First-principles data

| formula | system | method | remark | result |
|---|---|---|---|---|
| amorphous In-Ga-Zn oxide (In:Ga:Zn = 10:1:1) | In atom (bonded to 5 O; 3.56 Å from the defect) at an O vacancy holding one H (charge +1; as H on metal; the missing O was bonded to 3 In and 1 Ga; nearest metals Ga at 1.9 Å, In at 2.3 Å, In at 2.5 Å, In at 2.8 Å and In at 3.5 Å) | HSE06 on r²SCAN geometries | such values missed their lab check, which had only other elements; a learned potential made the glass | quadrupole coupling C_Q of ¹¹⁵In -178 MHz |
| W(001)/orthorhombic Hf0.5Zr0.5O2/W(001) stack with 6.0 extra O atoms per nm² | La on Zr's site (2.7 Å into the orthorhombic Hf0.5Zr0.5O2 from the electrode's outer plane that the polarization points towards; nearest its centre are La at 0.0 Å, O at 2.3 Å and O at 2.4 Å) in a stack | PBEsol on r²SCAN geometries | atoms' shifts narrowly missed their lab check; one small model of the interface; the stack has a lower, rebuilt form; includes a wider rearrangement of the stack | initial-state Hf 4f binding-energy shift caused by the defect (one atom 3.7 Å from the defect's centre) 0.32 eV; initial-state O 1s binding-energy shift caused by the defect (one atom 3.8 Å from the defect's centre) -0.01 eV |
| interstitial H in a non-crystalline In-Al-Zn mixed oxide (In:Al:Zn = 3:1:2 by moles of metal) | - | DD-PBE0 | a learned potential made the glass; not checked against measurements; in r2SCAN it would probably ionise first at some sites; a larger cell would probably lower r2SCAN's barrier at most sites | standard deviation over sites of the lowest single-hop barrier (charge -1, from H on metal to a hydroxyl) 0.48 eV |
| amorphous mixed oxide of indium, gallium and zinc in the atomic proportions 2:2:1 | metal atom (of those within 4 Å) whose 1s level changes most at interstitial H (charge +1) | r²SCAN ΔSCF | not checked against measurements; a learned potential made the glass; without the cell's charged background, about 0.2 eV higher per unit of positive charge; some sites include a lasting rearrangement of the glass | core-level Zn 2p binding-energy shift (relative to its element's mean in the defect-free film, mean over 11 sites where that is Zn) 0.16 eV; core-level Zn 2p binding-energy shift (relative to its element's mean in the defect-free film, lowest of 11 sites where that is Zn) -0.27 eV |
| amorphous Ga-Zn-O with Ga:Zn = 2:1 | Ga atom (bonded to 4 O; 3.34 Å from the defect) at an O vacancy holding one H (charge -1; as H on metal; the missing O was bonded to 2 Ga and 1 Zn; nearest metals Ga at 1.8 Å, Ga at 1.9 Å, Ga at 3.1 Å, Ga at 3.1 Å and Zn at 3.3 Å) | DFT (r2SCAN) | not checked against measurements; a learned potential made the glass; metals trap two of the electrons; without the cell's charged background, about 0.2 eV higher per unit of positive charge; with the core hole its sign may differ | initial-state Ga 1s binding-energy shift (relative to its element's mean in the defect-free film) -0.10 eV; initial-state Ga 1s binding-energy shift (relative to the same atom without the defect) 0.01 eV |
| formation of Si(CH2)(CH3)3 and H2 from Si(CH3)4 and a free H atom via gas-phase abstraction | - | PW6B95-D3(BJ)//ωB97X-D3(BJ) | the same calculation in ωB97M-V missed its lab check on activation energies | activation enthalpy at 298 K (from separated reactants, doublet path) 28.1 kJ/mol |
| polar Pca2₁ orthorhombic Hf0.5Zr0.5O2 | (011) film, -3% biaxial strain, one Hf16Zr16O64 SQS, lowest-barrier unconstrained switching path found, 32 f.u. | r²SCAN+rVV10 | not checked against measurements; the path passes a structure below both polar states | switching barrier 15.7 meV per formula unit |
| elementary step AlF3* + * → AlF2* + F* on NiAl(100) with Al termination | - | harmonic transition-state theory on optB88-vdW//rev-vdW-DF2 | the same calculation in rev-vdW-DF2 missed its lab check on barriers | log10 of the forward rate constant in s⁻¹ (200 °C) 8.4; log10 of the forward rate constant in s⁻¹ (300 °C) 9.3; log10 of the forward rate constant in s⁻¹ (400 °C) 9.8; log10 of the backward rate constant in s⁻¹ (300 °C, per site at unit coverages) 9.5; log10 of the reaction probability per collision from the gas (300 °C) 0.0 |